According to rev-vdW-DF2, the band of the bend of OH bonded to Si (the lower in wavenumber of 2 such; 2 modes per cell) at the reacting site before the step Al-O-H* + HfCl4 → Al-O-HfCl3* + HCl (earlier: AlMe3 monomer binds at O-H and loses Me as CH4, then H2O replaces the grafted group's Me with OH, releasing CH4 (twice)) on hydroxylated α-cristobalite SiO₂(101) (single silanols, 4.9 OH/nm²) (computational cell 1.6 nm² in area) (remark: not checked against measurements; less sure, as it couples to atoms that were held) has an I_IR per cell (E ⊥ surface) of 32 km/mol.